Simulation summary

crystal & method & work of separation W$_{sep}$ [J/m²] & minimum distance across the interface d$_{min}$ [Å] & interface dipole [eV] \\
\hline
P63/mmc WS2(0001) on P42/mnm GeO2(110) & r2SCAN+rVV10 & 0.360 & 3.02 & -0.209 \\